First-principles data

When cubic ReO3 (r2SCAN lattice parameters and atomic positions) is calculated with r²SCAN + Boltzmann transport with a constant mean free path (remark: not checked against measurements), the transverse orbital magnetoresistance Δρ/ρ (averaged over three axes, with field times mean free path at 100 T nm) is 0.36 %, the transverse orbital magnetoresistance Δρ/ρ (averaged over three axes, with field times mean free path at 1000 T nm) is 12 %, the longitudinal orbital magnetoresistance Δρ/ρ (averaged over three axes, with field times mean free path at 100 T nm) is 0.089 % and the longitudinal orbital magnetoresistance Δρ/ρ (averaged over three axes, with field times mean free path at 1000 T nm) is 1.9 %.
When transfer of one H atom from adsorbed cyclo[CCHCHCHCH] to the surface, giving cyclo[CCCHCHCH]*, on the aluminum-terminated (100) facet of RuAl is calculated with harmonic transition-state theory on optB88-vdW//rev-vdW-DF2 (remark: the same calculation in rev-vdW-DF2 missed its lab check on barriers), the log10 of the forward rate constant in s⁻¹ (200 °C) is -3.8, the log10 of the forward rate constant in s⁻¹ (300 °C) is -0.9, the log10 of the forward rate constant in s⁻¹ (400 °C) is 1.1 and the log10 of the backward rate constant in s⁻¹ (300 °C, per site at unit coverages) is -1.9.
We ran LAK on r²SCAN geometries on an O atom (bonded to 2 In and 1 Ga; to 3 In and 1 Ga without the defect; 2.03 Å from the defect) at an O vacancy (charge +2; the missing O was bonded to 2 In and 1 Ga; nearest metals Ga at 1.9 Å, In at 2.2 Å, In at 2.2 Å, In at 3.4 Å and In at 3.8 Å) in a-InGaZnO (In:Ga:Zn = 3:1:1) (remark: such values missed their lab check; a learned potential made the glass; includes a lasting rearrangement of the glass) and found that its quadrupole coupling C_Q of ¹⁷O is 4.16 MHz.
When an O atom (bonded to 3 Ga at 1.87 to 1.98 Å) in amorphous In-Ga oxide (In:Ga = 3:1) (defect-free, quenched sample 1) is calculated with LAK on r²SCAN geometries (remark: such values missed their lab check; a learned potential made the glass), the quadrupole coupling C_Q of ¹⁷O is 3.46 MHz.
We ran HSE06 on interstitial H in amorphous In-Ga-Zn oxide (In:Ga:Zn = 4:2:3) (168-atom sample no. 3, Fermi level at the conduction band minimum, against ½H2) (remark: a learned potential made the glass; not checked against measurements; includes a lasting rearrangement of the glass) and found that its formation energy at the most stable site (charge -1, as a hydroxyl beside two trapped electrons) is -0.68 eV.
When an O atom (bonded to 2 Si at 1.59 to 1.63 Å with an angle of 158°; 2.9 Å from the defect's centre; 1.8 Å into the amorphous SiO2 from the interface) at an O vacancy with added Cl (charge +1; 0.6 Å into the amorphous InGaZnO4 from the interface) in a stack of a-SiO2/a-InGaZnO4 stack is calculated with r²SCAN ΔSCF on HSE06 geometries (remark: atoms' shifts narrowly missed their lab check; one small model of the interface; includes a wider rearrangement of the stack), the core-level O 1s binding-energy shift (relative to the same atom without the defect) is 0.53 eV.
We ran LDA + Kubo-Greenwood on PBEsol geometries on chemical (antisite) disorder in Al6Re (space group Cmcm, No. 63) (chemical long-range order 0.75 on a scale from 0 for random to 1 for ordered, stationary atoms, mean over directions) (remark: not checked against measurements; the perfect host distorts too) and found that its residual resistivity is 161 μΩ cm.
We ran r²SCAN-D4//ωB97X-D3(BJ) on the gas-phase dissociative electron attachment e⁻ + ZrCpMe → ZrCp⁻ + CH3 (remark: not checked against measurements) and found that its thermochemical threshold energy at 0 K is 2.18 eV.
When a polar o-phase (Pca21) Hf0.5Zr0.5O2 (010) film with 6 layers of metal ions and vacuum on both sides (P ∥ c, alternating Hf/Zr planes, 1 H2O(ads)/27 Å² on each face) is calculated with r²SCAN+rVV10 (remark: not checked against measurements; sensitive to the arrangement of H; the k-mesh can miss a band edge), the ionisation energy (mean of both faces) is 6.80 eV, the electron affinity (mean of both faces) is 2.33 eV and the calculated band gap (counting any surface states) is 4.49 eV.
We ran scalar-relativistic r²SCAN on an isolated pair of neutral Tc and Sb atoms (lowest electronic state found) and found that its energy of the next electron configuration found above the lowest (1.4 Å apart) is 0.20 eV, its energy of the next electron configuration found above the lowest (1.5 Å apart) is 0.39 eV, its energy of the next electron configuration found above the lowest (1.6 Å apart) is 0.20 eV, its energy of the next electron configuration found above the lowest (1.8 Å apart) is 0.04 eV, its energy of the next electron configuration found above the lowest (2 Å apart) is 0.02 eV and its energy of the next electron configuration found above the lowest (2.2 Å apart) is 0.20 eV.
When Ge (Fd-3m) with Te on 3.12% of the Ge sites (1.4×10²¹ cm⁻³) (periodic array of neutral dopants, at the undoped r2SCAN lattice, no spin-orbit coupling, conduction band edge taken at L) is calculated with LAK on r²SCAN geometries (remark: not checked against measurements), the dopant scattering potential for electrons (rms matrix element times cell volume, between states 1.11 Å⁻¹ apart and 0.03 eV from the band edge) is 79 eV Å³.
We ran r²SCAN+rVV10 on a polar o-phase (Pca21) HfO2 (010) film with 6 layers of metal ions and vacuum on both sides (P ∥ c, 1 × (O → NH) per face, 26 Å² cell) (remark: not checked against measurements) and found that its mean cation Bader charge in cation layer 1 (counted from the surface, mean of both faces) is 2.56 e, its mean cation Bader charge in cation layer 2 (counted from the surface, mean of both faces) is 2.65 e and its mean cation Bader charge in cation layer 3 (counted from the surface, mean of both faces) is 2.66 e.
We ran rev-vdW-DF2 on TaI2 adsorbed on the (10-12) facet of TaSi2 with Si as the terminating layer (remark: this method missed its lab check; the surface itself rearranges) and found that its formation energy (against Ta(s), HI(g) and H2(g)) is -3.32 eV.
When the gas-phase reaction AsH2(NCO) → AsH2 + NCO is calculated with r²SCAN-D4//PBE0-D3(BJ) (remark: not checked against measurements), the bond dissociation enthalpy at 298 K is 297.1 kJ/mol.
When interstitial Ti in 4H-SiC (space group P63mc) (net spin 2 μB at charge +2 and 3 μB at charge +1) is calculated with HISS (remark: such values missed their lab check), the vertical emission energy if radiative (electron capture at charge +2) is 1.05 eV, the vertical photoionization energy (electron release from charge +1) is 1.76 eV, the vertical emission energy if radiative (hole capture at charge +1) is 1.92 eV and the vertical photoionization energy (hole release from charge +2) is 2.63 eV.
We ran PBEsol ΔSCF on r²SCAN+rVV10 geometries on a C atom (in a molecule with no bond to the surface; bonded to 2 H, C and P) of intact adsorbed BuPO3H2 on α-cristobalite SiO2(101) with 4.9 single silanols per nm² (coverage 0.61 per nm²) (remark: its lab check passed, but had no case like this) and found that its core-level C 1s binding energy (from the vacuum level of the adsorbate-free surface, calibrated to one measured line) is 290.78 eV.